Computed values

At the r2SCAN meta-GGA level, the (11-20) surface of wurtzite CdO in P63mc (5.4 Å film) (remark: doubtful: it includes the strain energy of another functional's geometry) shows a surface energy of 0.98 J/m2. As measured, CdO (Fm-3m) has a mean surface energy of 0.5 J/m² (rough surface enthalpy from heat of dissolution of powder, heat of solution calorimetry).
According to r2SCAN+D3(BJ)-ATM, the (100) surface of HfTaGe in I4/mmm (7.7 Å film) has a surface energy of 2.71 J/m2.
At the vdW-DF-cx level, the (110) facet of Rh5Pt in P4/mmm (film 3.8 angstroms in thickness) (remark: doubtful: it includes the strain energy of another functional's geometry) shows a surface energy of 2.97 J/m2.
According to PET-OMat-S (machine-learned potential), the (11-20) facet of HfTiN in P3m1 (film 9.3 angstroms in thickness) has a surface energy of 2.08 J/m2.
According to N12, the (110) facet of RbAlS2 in Ama2 (film 13.1 angstroms in thickness) (remark: doubtful: it includes the strain energy of another functional's geometry) has a surface energy of 0.50 J/m2.
At the HSE06 hybrid DFT level, the (100) surface of Pt4Cu5 in I4/mmm (3.9 Å film) (remark: doubtful: it includes the strain energy of another functional's geometry) shows a surface energy of 1.84 J/m2.
According to DFT-LDA, the (100) surface of MgSnN2 in Pna21 (8.9 Å film) (remark: doubtful: it includes the strain energy of another functional's geometry) has a surface energy of 1.88 J/m2.
According to DFT (PBEsol), the (100) facet of MgLaRhSi2 in I-4m2 (film 10.3 angstroms in thickness) has a surface energy of 1.53 J/m2.
According to r2SCAN meta-GGA, the (100) facet of ordered CdSn0.5Ge0.5P2 in I-4 (film 5.8 angstroms in thickness) has a surface energy of 0.69 J/m2.
At the r2SCAN meta-GGA level, the (10-10) facet of ScAu5 in P-62m (film 13.0 angstroms in thickness) shows a surface energy of 1.03 J/m2.
According to r2SCAN meta-GGA, the (10-10) facet of AcOH in R-3m (film 3.6 angstroms in thickness) (remark: doubtful: it includes the strain energy of another functional's geometry) has a surface energy of 0.95 J/m2.
According to WC, the (100) facet of Rb2KTcO4 in I-4 (film 15.8 angstroms in thickness) (remark: doubtful: it includes the strain energy of another functional's geometry) has a surface energy of 0.31 J/m2.